Crystal	Space group	System	Functional	Remark	Result	measured
ScHfAu2	I4/mmm	on the lattice of ScHfIr2	LAK	-	average DOS within approximately ±0.2 eV of the Fermi level 0.799 states/eV per atom; average Fermi velocity 5.102 10⁵ m/s	-
HfV2N	P4/nmm	-	WC	doubtful: it includes the strain energy of another functional's geometry	ΔE_f -1.1 eV per atom	-
silver magnesium gallium sulfide (AgMg2GaS4)	I-42m	-	mTASK	-	computed bandgap energy 3.9 eV	-
Tl2HgSiSe4	I-42m	-	DFT (LDA)	-	volume per atom 25 Å³ per atom	-
palladium platinum boride (Pd3Pt5B4)	Cm	-	DFT-HSE06	-	computed bandgap energy 0.0 eV	-
vanadium iron zinc nitride (VFe2ZnN)	P4/mmm	-	r²SCAN+SOC	not the ground state	total magnetic moment per atom 1.2 μB per atom	-
double perovskite NaLa2TaO6	-	uniaxially strained by +3% along [100]	DFT-PBEsol	without LO-TO splitting	highest-frequency Γ mode without LO–TO splitting 721 cm⁻¹	-
lithium lanthanum scandium telluride (Li2LaScTe4)	P2/m	-	DFT-r2SCAN	doubtful	static k value 31	-
radium calcium palladium oxide (RaCaPd2O6)	P3m1	-	DFT-r2SCAN	-	ΔE_f -1.5 eV per atom	-
Ge5C	P-6m2	-	DFT-r2SCAN	-	volume per atom 19 Å³ per atom	-
Be3CdSe2Te2	C2	-	DFT-r2SCAN	-	volume per atom 22 Å³ per atom	-
Cu2O	Pn-3m	+1.5% biaxial strain in the (111) plane	DFT-HSE06	-	computed minimum direct energy gap 2.004 eV	unstrained Cu2O (Pn-3m): band gap 2.2 eV (0 K)